First-principles data

[B3LYP-D4/C-PCM] third intermediate in the aqueous cleavage of the Si-O bond of Si(OSiH3)2F-OSiH3 (a cluster model of SiO2) by water (helped by H2PO4⁻), 3 further explicit waters, etchant at 1 mol/L, associative path; at this point: adduct: length of the Si–O bond to the leaving group = 1.930 Å
[B3LYP-D4/C-PCM] intermediate in the aqueous cleavage of the Si-O bond of Si(OH)2-O in the ring Si(OH)2O(SiH2O) (a cluster model of strained SiO2) by HF2⁻, 3 further explicit waters, etchant at 1 mol/L, associative path; at this point: adduct: length of the Si–O bond to the leaving group = 1.998 Å, Si–F distance to the incoming group = 1.656 Å, ∠(new ligand–central atom–leaving group) = 174 degrees
[B3LYP-D4/C-PCM] second transition state in the aqueous cleavage of the Si-O bond of Si(OH)2-O in the ring Si(OH)2O(SiH2O)4 (a cluster model of SiO2) by F⁻, 3 further explicit waters, etchant at 1 mol/L, associative path; at this point: Si-O breaks: length of the Si–O bond to the leaving group = 2.352 Å, imaginary frequency magnitude = 180 cm-1
[B3LYP-D4/C-PCM] first intermediate in the aqueous cleavage of the Si-O bond of Si(OH)3-OB(OH)3⁻ (a cluster model of borosilicate glass) by HF with H3O⁺, 3 further explicit waters, etchant at 1 mol/L, its parts already together, associative path; at this point: adduct: length of the Si–O bond to the leaving group = 1.630 Å, Si–F distance to the incoming group = 1.802 Å, ∠(new ligand–central atom–leaving group) = 92 degrees
[B3LYP-D4/C-PCM] second transition state in the aqueous cleavage of the Si-O bond of SiF3-OB(OH)2 (a cluster model of borosilicate glass) by HF with H3O⁺, 3 further explicit waters, etchant at 1 mol/L, its parts already together, associative path; at this point: Si-O forms and H transfer (remark: a structure keeps a stray imaginary mode): length of the Si–O bond to the leaving group = 1.830 Å, imaginary frequency magnitude = 49 cm-1, silicon–oxygen separation along the forming bond = 3.150 Å, forming bond–leaving group bond angle = 79 degrees
[B3LYP-D4/C-PCM] intermediate in the aqueous cleavage of the Si-O bond of SiH2(OSiH3)-OSiH3 (a cluster model of hydrogen silsesquioxane) by acid hydrolysis with H3O⁺, 3 further explicit waters, etchant at 1 mol/L, associative path; at this point: adduct: length of the Si–O bond to the leaving group = 1.961 Å
[B3LYP-D4/C-PCM] aqueous SiF3-OSi(OH)F2, before any attack on the bond shown by the dash: length of the Si–O bond to the leaving group = 1.583 Å
[B3LYP-D4/C-PCM] second transition state in the aqueous cleavage of the Si-O bond of Si(OH)F2-OSiH3 (a cluster model of SiO2) by water (helped by acetic acid), 3 further explicit waters, etchant at 1 mol/L, associative path; at this point: 2 H transfers: length of the Si–O bond to the leaving group = 1.671 Å, imaginary frequency magnitude = 741 cm-1
[B3LYP-D4/C-PCM] third transition state in the aqueous cleavage of the Si-O bond of Si(OSiH3)2(OH)-OSiH3 (a cluster model of SiO2) by acid hydrolysis with H3O⁺, 3 further explicit waters, etchant at 1 mol/L, associative path; at this point: Si-O breaks and H transfer: length of the Si–O bond to the leaving group = 2.000 Å, imaginary frequency magnitude = 459 cm-1
[B3LYP-D4/C-PCM] intermediate in the aqueous cleavage of the Si-O bond of Si(CH3)(OH)2-OSi(OH)3 (a cluster model of a low-k organosilicate) by HF, 3 further explicit waters, etchant at 1 mol/L, associative path; at this point: adduct: length of the Si–O bond to the leaving group = 1.794 Å, Si–F distance to the incoming group = 1.763 Å, ∠(new ligand–central atom–leaving group) = 173 degrees
[B3LYP-D4/C-PCM] the second transition state in the aqueous cleavage of the Si-O bond of Si(C2H5)(OH)2-OSiH3 (a cluster model of a low-k film or a silane's monolayer) by HF with H3O⁺, 3 further explicit waters, etchant at 1 mol/L, its parts already together, associative path; at this point: H transfer: length of the Si–O bond to the leaving group = 1.849 Å, imaginary frequency magnitude = 559 cm-1
[B3LYP-D4/C-PCM] second transition state in the aqueous cleavage of the Si-O bond of SiH(OSiH3)2-OSiH3 (a cluster model of hydrogen silsesquioxane) by HF, 3 further explicit waters, etchant at 1 mol/L, associative path; at this point: H transfer: length of the Si–O bond to the leaving group = 1.868 Å, imaginary frequency magnitude = 540 cm-1
[B3LYP-D4/C-PCM] second intermediate species formed as HF splits the silicon–oxygen bond of Si(OSiH₃)(OH)₂-OSiH₃ (a cluster mimicking SiO₂) in aqueous solution, 6 further explicit waters, etchant at 1 mol/L, associative path; at this point: adduct: length of the Si–O bond to the leaving group = 1.967 Å, Si–F distance to the incoming group = 1.678 Å, ∠(new ligand–central atom–leaving group) = 178 degrees
[B3LYP-D4/C-PCM] second intermediate in the cleavage of the Si–O bond of the SiO₂ cluster model SiF₃-OSi(OH)₂F by HF₂⁻ in aqueous solution, 3 further explicit waters, etchant at 1 mol/L, associative path; at this point: adduct: length of the Si–O bond to the leaving group = 1.758 Å
[ωB97X-D3(BJ)] reactant complex of the gas-phase reaction Al(CH3CH(CH3)O)(CH3)2 + Si(NH2)4 → Al(CH3)2(NH2) + Si(NH2)3(OCH(CH3)2), singlet; second reactant: a molecular model of an amino group; surface modeled: silicon nitride: d(Si–O) for the bond formed by the reaction = 3.64 Å, Si-O MBO (bond formed on reaction) = 0.00
[ωB97X-D3(BJ)] the transition state of the gas-phase reaction CH3CH2OH + Si(NH2)(OSiH3)3 → NH3 + Si(OSiH3)3(OCH2CH3), singlet path; second reactant: a molecular model of an amino group on oxide; surface modeled: silicon oxynitride: interatomic distance R(Si-O) of the incipient bond = 1.98 Å, Mayer bond order (MBO) of the Si–O bond being formed = 0.63
[B3LYP-D4/C-PCM] third transition state in the aqueous cleavage of the Si-O bond of Si(OSiH3)F2-OSiH3 (a cluster model of SiO2) by F⁻ with NH4⁺, 3 further explicit waters, etchant at 1 mol/L, its parts already together, associative path; at this point: 3 H transfers: length of the Si–O bond to the leaving group = 1.766 Å, imaginary frequency magnitude = 634 cm-1
[ωB97X-D3(BJ)] gas-phase reaction Si(CH3)3(OCH3) + Si(CH3)(OSiH3)3 → Si(CH3)4 + Si(OCH3)(OSiH3)3, second reactant: a molecular model of a methyl; surface modeled: a low-k organosilicate: Si–O bond distance (reacting bond, first reactant) = 1.66 Å, first-reactant Mayer bond order for the Si–O bond that undergoes reaction = 1.12, q_Hirshfeld(Si) in the first reactant = 0.43 e, second reactant's reacting Si–C bond length = 1.84 Å, Mayer bond order of the second reactant's reacting silicon–carbon bond = 1.22, q(Si) (Hirshfeld, reacting atom of reactant 2) = 0.57 e
[B3LYP-D4/C-PCM] intermediate minimum on the reaction profile for Si–O scission by OH⁻ in the water-solvated SiO₂ model cluster Si(OH)₂F-OSi(OH)₃, 1 further explicit water, etchant at 1 mol/L, associative path; at this point: adduct: length of the Si–O bond to the leaving group = 1.741 Å
[B3LYP-D4/C-PCM] TS1 of Si(OH)₃-OSi(OH)₃ + H2O (Si–O scission, HF-assisted, aqueous, SiO₂ cluster model), 3 further explicit waters, etchant at 1 mol/L, associative path; at this point: Si-O forms and 2 H transfers: length of the Si–O bond to the leaving group = 1.664 Å, imaginary frequency magnitude = 833 cm-1, silicon–oxygen separation along the forming bond = 1.855 Å, forming bond–leaving group bond angle = 85 degrees
[B3LYP-D4/C-PCM] the second intermediate in the aqueous cleavage of the Si-O bond of Si(OH)2F-OSiH3 (a cluster model of SiO2) by HF with H3O⁺, 3 further explicit waters, etchant at 1 mol/L, its parts already together, associative path; at this point: adduct: length of the Si–O bond to the leaving group = 1.863 Å
[B3LYP-D4/C-PCM] intermediate in the aqueous cleavage of the Si-O bond of Si-OH at a corner of the cube Si8O12, whose other corners bear H (a cluster model of SiO2) by HF, 3 further explicit waters, etchant at 1 mol/L, associative path; at this point: adduct: length of the Si–O bond to the leaving group = 1.793 Å, Si–F distance to the incoming group = 1.809 Å, ∠(new ligand–central atom–leaving group) = 178 degrees
[B3LYP-D4/C-PCM] TS3 (Si(OH)F₂-OSiH₃ + HF, Si–O cleavage path, SiO₂ cluster model, aq.), 3 further explicit waters, etchant at 1 mol/L, associative path; at this point: Si-O breaks: length of the Si–O bond to the leaving group = 2.483 Å, imaginary frequency magnitude = 80 cm-1
[B3LYP-D4/C-PCM] the first transition state in the aqueous cleavage of the Si-O bond of SiF-O at a corner of the cage Si4O6, whose other corners bear H (a cluster model of SiO2) by HF with H3O⁺, 3 further explicit waters, etchant at 1 mol/L, its parts already together, associative path; at this point: Si-F forms and H transfer: length of the Si–O bond to the leaving group = 1.648 Å, imaginary frequency magnitude = 161 cm-1, silicon–fluorine separation along the forming bond = 2.348 Å, forming bond–leaving group bond angle = 80 degrees
[B3LYP-D4/C-PCM] first transition state in the aqueous cleavage of the Si-O bond of SiF3-OB(OH)2 (a cluster model of borosilicate glass) by H3PO4, 3 further explicit waters, etchant at 1 mol/L, associative path; at this point: Si-O forms: length of the Si–O bond to the leaving group = 1.605 Å, imaginary frequency magnitude = 82 cm-1, silicon–oxygen separation along the forming bond = 2.293 Å, forming bond–leaving group bond angle = 81 degrees
[B3LYP-D4/C-PCM] third intermediate in the aqueous cleavage of the Si-O bond of SiF3-OSi(OH)3 (a cluster model of SiO2) by HF with HCl, 3 further explicit waters, etchant at 1 mol/L, its parts already together, associative path; at this point: adduct: length of the Si–O bond to the leaving group = 2.010 Å
[ωB97X-D3(BJ)] transition state of the gas-phase ligand exchange Ir(acac)(CO)2 + SiH3N(CH3)2 → Ir(N(CH3)2)(CO)2 + SiH3OC(CH3)(CHC(CH3)(O)), singlet path, step 2 of 2; acac: acetylacetonate: d(Si–O) for the bond formed by the reaction = 1.72 Å, Si-O MBO (bond formed on reaction) = 0.93
[B3LYP-D4/C-PCM] aqueous Si(CH2Cl)(OH)2-OSiH3, before any attack on the bond shown by the dash: length of the Si–O bond to the leaving group = 1.624 Å
[B3LYP-D4/C-PCM] Si(OH)₃–OCH₃ in an aqueous environment, reactant, before attack at the bond written as a dash: length of the Si–O bond to the leaving group = 1.628 Å
[B3LYP-D4/C-PCM] third transition state in the aqueous cleavage of the Si-O bond of SiF2-O in the ring SiF2O(SiH2O) (a cluster model of strained SiO2) by HF, 3 further explicit waters, etchant at 1 mol/L, associative path; at this point: Si-O breaks: length of the Si–O bond to the leaving group = 2.198 Å, imaginary frequency magnitude = 123 cm-1
[B3LYP-D4/C-PCM] third intermediate in the aqueous cleavage of the Si-O bond of Si(OSiH3)(OH)2-OSiH3 (a cluster model of SiO2) by HF, 4 further explicit waters, etchant at 1 mol/L, associative path; at this point: adduct: length of the Si–O bond to the leaving group = 1.899 Å, Si–F distance to the incoming group = 1.689 Å, ∠(new ligand–central atom–leaving group) = 178 degrees
[B3LYP-D4/C-PCM] third intermediate in the aqueous cleavage of the Si-O bond of SiF3-OSiH3 (a cluster model of SiO2) by HF with HCl, 3 further explicit waters, etchant at 1 mol/L, its parts already together, associative path; at this point: adduct: length of the Si–O bond to the leaving group = 1.896 Å